Task: estimate the HSE06 hybrid DFT result for Cr replacing In in c-In2O3 (charge +2, spin 1/2, on the In site with 6 O at a mean 2.19 Å, about C2 symmetry, nucleus: In with 5 O at 2.14 to 2.17 Å, 3.47 Å from the atom with the most spin, mean of 2 alike) (remark: the isotropic part lacks core polarization).
Answer: principal ¹¹⁵In hyperfine coupling constant of smallest magnitude 37.5 MHz, intermediate-magnitude principal value of the ¹¹⁵In hyperfine tensor 38.3 MHz and largest-magnitude principal component of the indium-115 hyperfine interaction 41.5 MHz

Q: What does HSE06 hybrid DFT give for O on P's site next to O on P's site in zinc-blende InP [F-43m] (charge +1, spin 1/2, about Cs symmetry, nucleus: In with 1 O at 2.43 Å and 2 P at 2.62 Å, with the most spin) (remark: this charge is never the stable one; the isotropic part lacks core polarization)?
A: The principal ¹¹⁵In hyperfine coupling constant of smallest magnitude is 4277 MHz, the intermediate-magnitude principal value of the ¹¹⁵In hyperfine tensor is 4279 MHz and the largest-magnitude principal component of the indium-115 hyperfine interaction is 4520 MHz.